Computed values

amorphous SiO₂ surface with an OH density of 4.1 nm⁻², (cyclopentadienyl)trimethoxohafnium adsorbed on a full inhibitor layer of bis(dimethylamino)dimethylsilane (bound by SiMe2(NMe2)2 + H* → SiC4H12N* + C2H7N; 2.1 per nm²), 1.45 nm² supercell by HSE06-D3(BJ)//r²SCAN+rVV10 (remark: not checked against measurements; one patch of a glass that a learned potential made; the slab has a lower form) => adsorption energy for molecular (undissociated) adsorption, negative if favorable -0.77 eV